| formula | symmetry | case | lab value | functional | remark | result |
|---|---|---|---|---|---|---|
| MgAl2HfO6 | R3, #146 | - | - | r2SCAN meta-GGA | - | E_f -3.3 eV/atom |
| NbPt2 | Immm | -1.6% biaxial strain in the (001) plane | - | WC | - | calculated energy band gap 0.0 eV |
| AuAgCu | Imm2, #44 | - | - | SevenNet-l3i5 (machine-learned potential) | doubtful: it relaxed to a cell whose proportions differ from the given one's by over 8%; without LO-TO splitting | ω_max(Γ) 156 cm-1 |
| SnB2O3Cl2 | P31m | - | - | r2SCAN meta-GGA | - | electron effective mass 0.72 m_e |
| Ta2CuAl | I4/mmm | - | - | AM05 | doubtful: it includes the strain energy of another functional's geometry | E_f -0.1 eV/atom |
| rock-salt CaO | Fm-3m | +1.6% uniaxial strain along [110], other dimensions held | unstrained CaO (NaCl type, Fm-3m): smallest direct gap 6.88 eV (single crystal, 2 K, direct gap at X point) | HSE06 hybrid DFT | - | calculated min. direct gap 5.690 eV |
| TaPd2 | Immm | -1.5% biaxial strain in the (100) plane | - | HSE06 hybrid DFT | without LO-TO splitting | ω_max(Γ) 220 cm-1 |
| MgIn2Se4 | I-42m | - | - | r2SCAN meta-GGA | - | V/N 29 A^3/atom |
| Ba2SrZn | P4mm | - | - | PET-OMAD-S (machine-learned potential) | without LO-TO splitting | ω_max(Γ) 104 cm-1 |
| Zr2NbVN4 | Pmm2, #25 | - | - | DFT (PBEsol) | - | B0 288 GPa |
| V2MoTe6 | C2/m, #12 | -2.25% [010] uniaxial strain | - | r²SCAN+D3(BJ) | - | d_max from Te to its first coordination shell 2.839 Å; average transverse strain 0.570 % |
| zinc-blende MgSe | - | biaxially strained by +3% in the (001) plane, cell otherwise fixed | - | DFT-LDA | without LO-TO splitting | ω_max(Γ) 256 cm-1 |
| SrCuBr4 | I4/mcm, #140 | - | - | DFT (PBEsol) | doubtful; without LO-TO splitting | ω_max(Γ) 216 cm-1 |
| CuPS3 | P42/mnm, #136 | pressure: 4 GPa | - | DFT (PBEsol) | doubtful | εs 11 |
| SrTeF6 | Fm-3m, #225 | cell parameters taken from CaTeF6 | - | HSE06 hybrid DFT | - | mean nearest-neighbor separation 2.064 Å; mean bond length between the Sr site and its 6 nearest neighbours 2.304 Å |
| Pb2MgSnSe4 | P2/m, #10 | +0.75% [010] uniaxial strain | - | HISS | - | V/N 27 A^3/atom |
| BaCaPt2O6 | Amm2, #38 | - | - | SevenNet-l3i5 (machine-learned potential) | - | B0 131 GPa |
| Cd3ZnSTe3 | R3m, #160 | - | - | DFT (PBEsol) | without LO-TO splitting | ω_max(Γ) 268 cm-1 |
| SiGe | I213 | - | - | DFT (PBEsol) | - | mass density 4.344 g/cc; mean nearest-neighbor separation 2.390 Å; lattice constant a 6.753 Å; mean bond length between the Ge site and its 4 nearest neighbours 2.440 Å |
| Sr3Ti2SnO9 | P-3m1, #164 | -2.4% [11-20] uniaxial strain | - | evGW@r²SCAN | - | calculated min. direct gap 5.576 eV |
| TaRhNi2 | P4/mmm, #123 | - | - | DFT-LDA | - | density of electronic states g(E) within roughly 0.2 eV on either side of the Fermi level 0.367 states/eV per atom; Fermi-surface average of vF 2.490 10⁵ m/s |
| ZrVRu2 | Fm-3m | - | - | r2SCAN meta-GGA | - | mass density 9.348 g/cc; mean nearest-neighbor separation 2.708 Å; lattice constant a 6.254 Å; mean bond length between the V site and its 8 nearest neighbours 2.708 Å |
| AuCu2SbS4 | I-42m, #121 | +1% [001] uniaxial strain | - | r2SCAN meta-GGA | - | V/N 21 A^3/atom |
| Sc3PdGa2 | P4/mmm, #123 | - | - | optB88-vdW | - | density of electronic states g(E) within roughly 0.2 eV on either side of the Fermi level 0.483 states/eV per atom |
| CsPbInCl6 | P312, #149 | -2.4% [11-20] uniaxial strain | - | HSE06 hybrid DFT | - | calculated energy band gap 4.6 eV |
| LiThNSe | R-3m, #166 | [11-20], [1-100] shear strain component = +4.5% | - | HSE06 hybrid DFT | - | calculated energy band gap 2.7 eV |
| In2Al3As5 | I-4m2, #119 | pressure: 2 GPa | - | HSE06 hybrid DFT | - | V/N 24 A^3/atom |
| Be2SnGeSb2As2 | C2, #5 | - | - | AM05 | doubtful: it includes the strain energy of another functional's geometry | E_f 0.0 eV/atom |
| ZnCdTe2 | P-4m2, #115 | 4:4 superlattice | - | PET-OMat-S (machine-learned potential) | - | V/N 33 A^3/atom |
| In2Al2PAs3 | P-4m2, #115 | (110) plane strained biaxially by +1% | - | PBEsol+D4 | - | total energy per atom referenced to zero strain 1.402 meV atom⁻¹; mean in-plane stress (negative in compression) 0.914 GPa |
| CeIrCoO6 | P312, #149 | - | - | DFT (PBEsol) | - | V/N 12 A^3/atom |
| MgZnSe2 | P-4m2 | 2 + 2 superlattice | - | r2SCAN meta-GGA | - | average lattice thermal conductivity at 300 K 12.57 W/(m K); lattice thermal conductivity perpendicular to the c axis at 300 K 13.71 W/(m K); c-axis lattice thermal conductivity at 300 K 10.30 W/(m K); isotopically pure lattice thermal conductivity κ_pure at 300 K, averaged over x, y and z 13.31 W/(m K) |